binary-encounter-Bethe (BEB) theory on Hartree-Fock orbitals with an ωB97M-V threshold gives gaseous tfac (name: the neutral radical of the trifluoroacetylacetonato ligand) a peak value of the total electron ionisation cross-section Q_ion of 13.5 Å².
ωB97X-D3(BJ) gives gaseous GeF(OH)2 (name: fluorodihydroxogermanium) an interatomic distance d(Ge-F) of 1.754 angstrom, a distance from central Ge to ligand O of 1.766 angstrom, a θ_F-Ge-O of 108 ° and a θ_O-Ge-O of 103 °.
PBEsol gives the N_O defect in rhombohedral indium gallium zinc oxide (ZnInGaO4) (R3m) (ordered model, (3 Ga + 1 Zn)-coordinated O site, neutral, 1 unpaired electron) a smallest eigenvalue of the on-site force-constant matrix of N of 6.4 eV/Å², an on-site force constant of N along the intermediate principal axis of 19.5 eV/Å² and an on-site force constant of N along the stiffest direction of 19.5 eV/Å².
r²SCAN gives an O atom (bonded to 3 In and 1 Ga; to 2 In and 1 Ga without the defect; 3.71 Å from the defect) at an O vacancy (charge +2; the missing O was bonded to 1 In, 1 Ga and 2 Zn; nearest metals Zn at 1.9 Å, In at 2.4 Å, Zn at 2.8 Å, Ga at 2.8 Å and Ga at 3.6 Å) in amorphous oxide with a metal composition of In:Ga:Zn = 2:1:1 (remark: not checked against measurements; a learned potential made the glass; includes a lasting rearrangement of the glass; without the cell's charged background, about 0.2 eV higher per unit of positive charge; with the core hole its sign may differ) an initial-state O 1s core-level binding energy shift relative to the O average in the defect-free film of 0.38 eV and a defect-induced initial-state shift in the O 1s binding energy of the same atom of 0.49 eV.
PBE0-D3(BJ) predicts that the gas-phase reaction CBr2 → CBr + Br has a DH_298 (bond dissociation enthalpy) of 265.5 kJ mol⁻¹ and a reaction entropy at 298 K and 1 bar of 120 J/(mol K).
rev-vdW-DF2 gives the reaction H2* → 2 H* on Si-terminated tetragonal MoSi2(112) a breaking H–H bond length in the transition state of 0.95 angstrom, a transition-state imaginary-mode wavenumber with immobile slab atoms, sign dropped of 871 cm^-1, a net Bader charge of the adsorbate at the transition state of -0.29 e and a ZPVE correction to the forward barrier height of -0.02 eV.
RPBE at r²SCAN's lattice gives C_Si–B_Si in beta-silicon nitride (P6_3/m) (charge +1, Cs symmetry, local vibrational mode: the highest of 4 found about its light atoms, mainly a stretch of N-C) (remark: further local modes may be missing) a harmonic vibrational frequency of 1279 cm^-1.
r²SCAN+rVV10//rev-vdW-DF2 gives the CHCHCHCHCHCH* → CHCHCHCHCHC* + H* step on the Al-terminated γ-TiAl(110) slab (remark: the same calculation in rev-vdW-DF2 missed its lab check; the slab's lower magnetic state isn't used) a barrier height from the adsorbed reactant to the transition state of 0.57 eV.
a collision-limit estimate on ωB97M(2)//PBE0-D3(BJ) predicts that the gas-phase reaction SiCl(NMe2)3 → Si(NMe2)3 + Cl (remark: not checked against measurements) has a log10 of an upper bound on the high-pressure rate constant in s⁻¹ at 200 °C of -37.9, a log10 of an upper bound on the high-pressure rate constant in s⁻¹ at 300 °C of -28.3 and a log10 of an upper bound on the high-pressure rate constant in s⁻¹ at 400 °C of -21.5.
r²SCAN-D4//ωB97X-D3(BJ) predicts that the dissociation of gaseous MoF5(NH2) into MoF5 and NH2 (remark: not checked against measurements) has a BDE(0 K) of 2.42 eV.
r²SCAN+rVV10 predicts that GaN(0001) (initially 0.75 ML OH + 0.25 ML H2O filling the Ga top sites) with 8.6 Cl atoms per nm² in place of OH (1.05 nm² cell) (remark: a rebuilt layer, which a real surface needn't reach; from a provisional projection; the polar slab has an unscreened field; the starting surface has a lower form) has a mean ICOHP per Cl-Ga bond, added Cl with 1 Ga neighbors of -6.90 eV and a mean BO(Cl–Ga) by ICOBI, added Cl bonded to 1 Ga of 0.86.
ωB97X-D3(BJ) predicts that gaseous GaCl2(NHtBu)⁻ (doublet, anion of: (tert-butylamido)dichlorogallium) has a ZPE correction of 3.807 eV.